Compound; Symmetry; Case; Method; Remark; Result
rhodium–osmium neutral-atom pair in isolation; -; lowest electronic state found, relative to the separate atoms; scalar-relativistic MP2; "not checked against measurements; lacks spin-orbit coupling, which matters here; less sure, as one determinant describes the pair poorly"; "interaction energy (2 Å apart) -3.429 eV; interaction energy (2.2 Å apart) -2.127 eV"
InGaZnO4 with an amorphous structure; -; "O atom (neighbours Ga at 1.91 Å (which has 5 O), Zn at 2.01 Å (4 O), In at 2.17 Å (5 O), In at 2.21 Å (5 O); 2.6 Å from the defect) at an O vacancy (charge +2; the missing O was bonded to 2 In, 1 Ga and 1 Zn; nearest metals In at 2.3 Å, Zn at 2.4 Å, In at 2.5 Å, Ga at 2.8 Å and Zn at 3.3 Å)"; r2SCAN meta-GGA; "not checked against measurements; a learned potential made the glass; without the cell's charged background, about 0.2 eV higher per unit of positive charge; with the core hole its sign may differ"; "initial-state O 1s binding-energy shift (relative to its element's mean in the defect-free film) 1.03 eV; initial-state O 1s binding-energy shift (relative to the same atom without the defect) 0.68 eV"
gas-phase reaction Ru(EtCp)Me(CO)2 + SiH4 → Ru(EtCp)H(CO)2 + SiH3Me; -; -; PBE0-D3(BJ); -; "magnitude of the transition state's imaginary frequency 177 cm-1; Si-H distance in the transition state (breaking bond) 2.190 Å; Ru-C distance in the transition state (breaking bond) 2.414 Å; Ru-H distance in the transition state (forming bond) 1.643 Å; C-Si distance in the transition state (forming bond) 1.982 Å"
near-interfacial V_O defect with one F atom added, a-HfO2 on a-InGa3Zn2O8; -; 2.0 Å into the amorphous HfO2 from interface 1; HISS; "one site in one model; includes a wider rearrangement of the stack; a lower structure may be missing; not checked against measurements"; "binding energy (positive if bound) relative to a free F atom (Fermi level at the VBM of amorphous InGa3Zn2O8) 0.77 eV; binding energy (positive if bound) relative to a free F atom (Fermi level at mid-gap of amorphous InGa3Zn2O8) 2.67 eV; binding energy (positive if bound) relative to a free F atom (Fermi level at the CBM of amorphous InGa3Zn2O8) 4.58 eV"
the gas-phase reaction [AlCl2(OH)]2 → 2 AlCl2(OH); -; -; a collision-limit estimate on CCSD(T)//PBE0-D3(BJ); not checked against measurements; "log10 of an upper bound on the high-pressure rate constant in s⁻¹ (200 °C) -9.0; log10 of an upper bound on the high-pressure rate constant in s⁻¹ (300 °C) -3.9; log10 of an upper bound on the high-pressure rate constant in s⁻¹ (400 °C) -0.3"
alpha-quartz SiO2; P3221; vacancy of O, charge -1, spin 1/2, about C1 symmetry, nucleus: O with 2 Si at 1.60 to 1.61 Å, 3.79 Å from the atom with the most spin; r2SCAN on HSE06 geometries; a lower, rearranged state exists; "quadrupole coupling eQVzz/h of ¹⁷O -5.30 MHz; net spin on the atom (in its Voronoi cell) 0.021 electrons"
gas-phase reaction e + BBr2(SH) → SH⁺ + BBr2 + 2e; -; -; PBE0-D3(BJ)//ωB97X-D3(BJ); not checked against measurements; thermochemical threshold energy at 0 K 14.75 eV
H3O⁺-mediated Si–C bond hydrolysis in Si(CH3)2(OH)–CH3 (low-k SiCOH cluster model) in aqueous solution; -; 3 further explicit waters, etchant at 1 mol/L, dissociative path; ωB97M-V/SMD//B3LYP-D4; "this method missed its lab check; no saddle was found, so a constrained structure stands in for it; probably too high, as the hydronium must stay beside the bond"; Gibbs energy of the third transition state relative to the separated reactants (Si-O forms and H transfer, 25 °C) 124.9 kJ/mol
chromium–krypton neutral-atom pair in isolation; -; lowest electronic state found; scalar-relativistic r2SCAN; -; "energy of the next electron configuration found above the lowest (0.25 Å apart) 0.03 eV; energy of the next electron configuration found above the lowest (0.3 Å apart) 0.06 eV; energy of the next electron configuration found above the lowest (0.35 Å apart) 0.01 eV; energy of the next electron configuration found above the lowest (0.4 Å apart) 0.45 eV; energy of the next electron configuration found above the lowest (0.45 Å apart) 0.02 eV; energy of the next electron configuration found above the lowest (0.5 Å apart) 0.53 eV"
tetragonal ordered Ge0.25Si0.75; P-4m2, No. 115; cobalt substituting for germanium, an ordered alloy; r2SCAN with HSE06 band edges; "such peaks were too low in GaN; this method missed its lab check on levels"; emission peak if radiative (hole capture at charge -1) 0.53 eV
cubic LiAg2Al; Fm-3m, No. 225; averaged over orientations, single crystal with fully diffuse surfaces; RPBE + a Boltzmann size-effect model; "not checked against measurements; its bulk resistivity comes from a calculation that missed its lab check"; "thin-film resistivity at 295 K (5 nm thick) 13.5 μΩ cm; thin-film resistivity at 295 K (10 nm thick) 9.61 μΩ cm; thin-film resistivity at 295 K (20 nm thick) 7.47 μΩ cm; thin-film resistivity at 295 K (50 nm thick) 6.12 μΩ cm"
fluorinated β-Ga2O3(010) with 11.6 F/nm²; -; ligand transfer F* + GeCl4 → Cl* + GeFCl3, which hands Cl to a top Ga atom (originally bonded to 3 F and 2 O), 1.37 nm² cell; r2SCAN+rVV10; "the ligand ends on another atom; the surface is metastable, as it has a lower form"; zero-point correction to the reaction energy (from the separated reactants to the separated products) 0.00 eV
bare TiN(100); -; ordered monolayer of the thiol C12H10S (R-SH → RS* + ½ H2, R = biphenyl-4-yl), 3.2 molecules per nm², 2 per cell; rev-vdW-DF2; "this kind of calculation missed its lab check; such tilts were far too large"; mean tilt of the tails from the surface normal 49 degrees
Si3N4 on the polar faces of GaN; -; "Si atom (bonded to 3 N at 1.68 to 1.73 Å and 1 Si at 2.30 Å; 2.0 Å from the defect's centre; 5.1 Å into the amorphous Si3N4 from the interface at the N face (000-1) of GaN) at an N vacancy (charge 0; spin moment 1 μB; 5.1 Å into the amorphous Si3N4 from the interface at the Ga face (0001) of GaN) in a stack"; PBEsol ΔSCF on HSE06 geometries; "atoms' shifts narrowly missed their lab check; one small model of the interface; includes a wider rearrangement of the stack; atoms move off their sites; the frozen core made Si's shifts 12% too large in test molecules"; "initial-state part of the Si 2p shift (relative to the same atom without the defect) -0.91 eV; final-state (screening) part of the Si 2p shift (relative to the same atom without the defect) -0.14 eV"
gaseous GaMe(NMe3); -; name: methyl(trimethylamine)gallium; ωB97X-D3(BJ); -; "Ga-C distance (center to ligand) 2.054 Å; Ga-N distance 2.504 Å; C-Ga-N angle 90 degrees"
gas-phase dissociative ionization e⁻ + Ir(thd) → Ir + thd⁺ (rearranged) + 2 e⁻; -; thd: 2,2,6,6-tetramethyl-3,5-heptanedionato; PBE0-D3(BJ)//ωB97X-D3(BJ); "not checked against measurements; includes a large, rough spin-orbit shift"; thermochemical threshold energy at 0 K 9.35 eV
reaction Mo((CH3)3CN)2(N(CH3)2)2(NH3)* → Mo((CH3)3CN)2(N(CH3)2)2* + NH3* on Mo/N-terminated β-Mo2N(001); -; -; RPBE//rev-vdW-DF2; the program warned about an electronic state; activation barrier from the adsorbed reactant 0.13 eV
Si(100)-(2×1), with one Br on each dimer atom; -; -; r2SCAN+rVV10; a thin slab's edges, which may be those of its other face; "valence band maximum relative to the vacuum level -5.89 eV; conduction band minimum relative to the vacuum level -4.67 eV"
gas-phase reaction WCl(OH)5 → WCl(OH)4 + OH; -; -; CCSD(T)//PBE0-D3(BJ); not checked against measurements; bond dissociation enthalpy at 298 K 310.7 kJ/mol
pristine ruthenium (0001) substrate; -; "C atom (bonded to 2 H and 2 C; one of 2 alike) of intact adsorbed BuNH2, coverage 0.99 per nm²"; PBEsol ΔSCF on r2SCAN+rVV10 geometries; not checked against measurements; core-level C 1s binding-energy shift (relative to C bonded to 2 H and 2 C in gaseous BuNH2, 1.52 and 1.52 Å from its heavy neighbours, after adding the adsorbate-free surface's work function) -0.75 eV
amorphous HfO2 with 6.7 OH per nm²; -; "H2O adsorbed on a full inhibitor layer of methanesulfonic acid (bound by MeSO3H + OH* → CH3SO3* + H2O; 4.2 per nm²), 1.19 nm² cell"; transition-state theory on rev-vdW-DF2//r2SCAN+rVV10; "r2SCAN+rVV10 missed its lab check on layers' densities and losses; one patch of a glass that a learned potential made"; "Arrhenius activation energy of molecular desorption (250 °C) 0.70 eV; log10 of the rate constant of molecular desorption in s⁻¹ (150 °C) 8.2; log10 of the rate constant of molecular desorption in s⁻¹ (250 °C) 9.8; log10 of the rate constant of molecular desorption in s⁻¹ (350 °C) 10.9; log10 of the rate constant of molecular desorption in s⁻¹ (450 °C) 11.6"
NH3* → NH2* + H* on Mo(110) already carrying 2.7 × 10¹⁴ CH2CHCH2/cm²; -; 1.12 nm² cell; harmonic transition-state theory on RPBE//rev-vdW-DF2; the barrier may be too high, as the path starts above the reactants' lowest state; "log10 of the forward rate constant in s⁻¹ (200 °C) 3.8; log10 of the forward rate constant in s⁻¹ (300 °C) 5.3; log10 of the forward rate constant in s⁻¹ (400 °C) 6.3; log10 of the backward rate constant in s⁻¹ (300 °C, per site at unit coverages) -2.2"
zinc-blende GaAs; F-43m, No. 216; zinc interstitial, charge +2; DFT (PBEsol); -; on-site force constant of Zn (in any direction) 4.5 eV/Å²
one Mg atom on free-standing graphene with a divacancy; -; -; RPBE on r2SCAN+rVV10 geometries; "not checked against measurements; leaving the opening costs more"; barrier to pass through the sheet from its deepest site 0.32 eV